{"formula": "two-atom system of uncharged Be and Si in free space", "case": "energetically most favorable electronic state identified", "xc": "scalar-relativistic r2SCAN", "E(next) − E(lowest) for the electron configurations found at R = 1.8 Å [eV]": 0.78, "E(next) − E(lowest) for the electron configurations found at R = 2 Å [eV]": 0.76}
{"formula": "gas-phase DEA reaction TiClBr₃ + e⁻ → TiClBr₂ + Br⁻", "xc": "B2GP-PLYP-D3(BJ)//ωB97X-D3(BJ)", "remark": "not checked against measurements", "thermochemical threshold at 0 K [eV]": 0.27}
{"formula": "β-Si₃N₄", "case": "Fe atom occupying a Si lattice site, isotropic average, -2 charge state, 4 unpaired spins, electron-phonon scattering not included", "xc": "PBEsol (partly with r2SCAN force constants) + T-matrix and Boltzmann transport", "remark": "the same calculation in r2SCAN missed its lab check on dopants that give free carriers; the defect's scattering is probably a little low; leaves out scattering by the defect's spin or reorientation; may not be converged in the phonon mesh; this method makes the pure crystal's conductivity far too high; sensitive to a small gap between the defect's levels", "phonon thermal conductivity at 300 K and a defect density of 1 × 10¹⁷ cm⁻³ [W m⁻¹ K⁻¹]": 162, "κ_lat(300 K) at a defect concentration of 1×10¹⁸ cm⁻³ [W m⁻¹ K⁻¹]": 157, "lattice thermal conductivity at 300 K for a defect concentration of 1 × 10¹⁹ cm⁻³ [W m⁻¹ K⁻¹]": 123, "lattice contribution to the thermal conductivity at 300 K with 1 × 10²⁰ defects per cm³ [W m⁻¹ K⁻¹]": 58.5}
{"formula": "a-InGaZnO₄ model prepared by cooling at 3 K/ps", "case": "14 O atoms (those within 4 Å of the defect) at an O vacancy holding one H (charge -1; as H on metal; the missing O was bonded to 1 In and 2 Ga; nearest metals Ga at 1.6 Å, In at 1.6 Å, Ga at 2.2 Å, In at 3.1 Å and Ga at 3.6 Å)", "xc": "r²SCAN", "remark": "not checked against measurements; a learned potential made the glass; metals trap two of the electrons, and in HSE06 such forms are almost never as stable as charge +1; without the cell's charged background, about 0.2 eV higher per unit of positive charge", "mean initial-state chemical shift in O 1s binding energy with respect to the same sites in the defect-free host [eV]": -0.20}